First-principles data

At the DFT (PBEsol) level, Au substituting for Fe in FeSi (Pm-3m) (1 in 16) shows a density of states within about 0.4 eV of the Fermi energy of 0.665 states/eV per atom, a near-EF spin polarization of 16.11 %, a cell spin magnetic moment of 2.211 μ_B and a highest spin moment of any atom of 0.331 μ_B.
According to SOGGA, the Sr6Pt2Au (10-11) surface (P-31m, #162) (9.5 Å film) (remark: doubtful: it includes the strain energy of another functional's geometry) has a surface formation energy of 0.55 J/m2.
According to mTASK, the Cd3Se2Te (010) surface (Fdd2, #43) (13.2 Å film) has an ionization potential of 5.81 eV.
At the DFT-LDA level, Si substituting for C in LiCO2 (P21/c) (6.25% Si) shows a calculated largest energy gap near the Fermi level of 3.639 eV and a calculated gap between the highest occupied and lowest unoccupied levels of 3.639 eV.
According to r2SCAN meta-GGA, Si substituting for As (site 1 of 2) in Ca8As5P (I-4) (1 in 10) has an a of 8.928 angstrom, a unit-cell parameter c of 8.860 angstrom, a ⟨d⟩ from the doped site to its 8 NNs of 3.209 angstrom and a relative change in volume per atom of 0.628 %.
According to DFT (PBEsol), the ZrSnTe4 (110) surface (Imma, #74) (8.4 Å film) has a CBM depth below vacuum of 5.22 eV.
At the HSEsol level, a (11-20) film of Sc2SnN (about 10 Å thick (on the ordered crystal's own axes), with Y for the outermost Sc) shows a density of states within about 0.2 eV of the Fermi energy of 0.377 states/eV per atom.
At the DFT (PBEsol) level, a neutral Al vacancy (VAl) in Ni6AlTe2 (Cm, #8) (36-atom cell, from the pure elements) shows a formation energy of 4.13 eV.
At the DFT (PBEsol) level, a slab model of the (100) surface of Ti2NbC (about 10 Å thick (on the ordered crystal's own axes), with Cr for the outermost Ti) shows a workfunction of 4.64 eV.
According to DFT (PBEsol), Mn substituting for Fe in Sc6FeTe2 (P-62m) (16.7% Mn) has a density of states within about 0.4 eV of the Fermi energy of 1.011 states/eV per atom, a near-EF spin polarization of 0.46 %, a cell spin magnetic moment of 0.367 μ_B and a highest spin moment of any atom of 0.434 μ_B.
At the DFT (PBEsol) level, Cd-site vanadium (next to 3 S and 1 Te) in MgCd2STe2 (P3m1, #156) (1 in 8) (remark: doubtful: the moment doesn't fit the electron count, so bands are partly filled on this k-mesh) shows a calculated largest energy gap near the Fermi level of 0.288 eV and a calculated gap between the highest occupied and lowest unoccupied levels of 0.000 eV.
At the DFT (PBEsol) level, Zn-site Co (CoZn) in ilmenite-type ZnGeO3 (R-3, #148) (12.5% Co) shows a calculated gap between the highest occupied and lowest unoccupied levels of 0.494 eV.
At the HISS level, Cu-site Ag (AgCu) (site 2 of 2) in Cu3SbTe4 (I-42m, #121) (1 in 12) shows a density of states within about 0.4 eV of the Fermi energy of 0.131 states/eV per atom.
According to DFT (PBEsol), Si-site Ga (GaSi) in Cs2SiF6 (Fm-3m, #225) (1 in 4) has a ΔE_sub of 6.67 eV.
At the DFT-LDA level, an isolated sheet of RhSbSe4 (C2/m, #12) (2 layers) shows an ionization potential of 5.74 eV.
According to AM05, Si-site As (AsSi) (next to 3 Mo, 5 Si and 2 W) in ordered W0.75Mo0.25Ge0.5Si1.5 (C2/m, #12) (1 in 18) (remark: doubtful: it includes the strain energy of another functional's geometry) has a ΔE_sub of 1.15 eV.
At the HSE06 hybrid DFT level, the Ti5Ni7 (10-10) surface (P-3m1, #164) (4.1 Å film) (remark: doubtful: it includes the strain energy of another functional's geometry) shows a surface formation energy of 2.20 J/m2.
According to HISS, a neutral Sr vacancy (VSr) in SrMoNiP2 (I-4m2, #119) (25-atom cell) has a density of states within about 0.4 eV of the Fermi energy of 0.379 states/eV per atom.
According to DFT-LDA, the Ba9In4 (101) surface (I4/m, #87) (10.8 Å film) (remark: doubtful: it includes the strain energy of another functional's geometry) has a surface formation energy of 0.61 J/m2.
At the r2SCAN+rVV10 level, Zn-site Mn (MnZn) (site 3 of 4) in Cd3Zn4O7 (Cm, #8) (1 in 12) shows a ΔE_sub of -0.61 eV.
According to r2SCAN meta-GGA, a neutral Cu interstitial (Cu(i)) in SrPdPt2O6 (Cmmm, #65) (30-atom cell) has a largest host-atom relaxation distance of 0.902 angstrom.
According to WC, the Rb2RuI6 (111) surface (Fm-3m, #225) (19.1 Å film) has a net spin moment of 0.22 Bohr magnetons per atom.
At the rVV10 level, a sheet of NpSeO5 (P21/m) (2 layers) shows an average interlayer spacing of 5.300 angstrom.
At the BEEF-vdW level, Cd2OSe (Cmc21, #36) shows a calculated energy band gap of 0.00 eV.
According to PET-OMat-S (machine-learned potential), Ti-site Mn (MnTi) in Ca2TiIr3 (P63/mmc, #194) (1 in 6) has a ΔE_sub of 1.28 eV.
At the SevenNet-0 (machine-learned potential) level, Ta4V2MnCo5 (Amm2, #38) shows an incompressibility of 202 GPa.
According to WC, O-site F (FO) (next to 2 Ti) in Sr3ScTi2O9 (P-3m1, #164) (1 in 18) has a density of states within about 0.4 eV of the Fermi energy of 0.295 states/eV per atom.
At the HSEsol level, Ca-site Mg (MgCa) in SrCa2Pt9 (C2/m, #12) (1 in 6) shows a density of states within about 0.4 eV of the Fermi energy of 0.433 states/eV per atom.
According to HSE06 hybrid DFT, Hf substituting for Ti (14-fold site) in Ti3Ru (P4/mmm) (1 in 24) has a ΔE_sub of 0.21 eV.
According to MS1, La-site Lu (LuLa) in rhombohedral LaCuO3 (1 in 8) (remark: doubtful: it includes the strain energy of another functional's geometry) has a ΔE_sub of 0.75 eV.
According to vdW-DF-C09, the (110) surface of LiBi (P4/mmm) (21.3 Å film) has a workfunction of 3.65 eV.
According to r2SCAN+D3(BJ), a neutral Te-on-Se antisite (site 3 of 4) in Zr3SSe4Te (P3m1) (36-atom cell) has a mean radial displacement of the defect's first coordination shell (positive outward) of 0.064 angstrom and a largest host-atom relaxation distance of 0.077 angstrom.